1. reduced-density amorphous InGaZnO₄ (ρ = 5.24 g cm⁻³), O atom (neighbours Ga at 1.91 Å (which has 4 O), Zn at 2.04 Å (4 O), In at 2.19 Å (6 O), In at 2.34 Å (4 O); 2.81 Å from the defect) at an O vacancy (charge +1; the missing O was bonded to 1 In, 1 Ga and 2 Zn; nearest metals In at 1.9 Å, Zn at 2.3 Å, Zn at 2.4 Å, Ga at 2.7 Å and Zn at 3.6 Å): LAK on r2SCAN geometries (remark: not checked against measurements; a learned potential made the glass; this form is never the stable one in HSE06) isotropic ¹⁷O hyperfine coupling -102 MHz, principal ¹⁷O hyperfine value (smallest in size) -94.0 MHz, principal ¹⁷O hyperfine value (middle in size) -94.0 MHz, principal ¹⁷O hyperfine value (largest in size) -119 MHz